{"compound": "α-cristobalite SiO2(101) with 4.9 single silanols per nm²", "system": "surface O atom (bonded to Si, and to In of the adsorbate; 0.1 Å above the adsorbate-free surface's top heavy atom; one of 2 alike) beside reacted In(NMe2)3 (turned into C6H20InN3 (with H2 from the slab, on O)), coverage 0.61 per nm²", "method": "r2SCAN on r2SCAN+rVV10 geometries", "remark": "other products may be lower", "ground-state q_Bader(O) [e]": -1.50, "Bader atomic charge q(O) in the core-hole final state, hole charge counted [e]": -0.85, "CLS_max − CLS_min for O 1s over like atoms (initial state) [eV]": 0.21}
{"compound": "bare α-Al2O3(0001)", "system": "surface O atom (bonded to 3 Al, and to Ti of the adsorbate; 0.1 Å below the adsorbate-free surface's top heavy atom; one of 3 alike) beside intact adsorbed Ti(OiPr)4, coverage 0.73 per nm²", "method": "r2SCAN on r2SCAN+rVV10 geometries", "ground-state q_Bader(O) [e]": -1.60, "Bader atomic charge q(O) in the core-hole final state, hole charge counted [e]": -0.94, "CLS_max − CLS_min for O 1s over like atoms (initial state) [eV]": 0.37}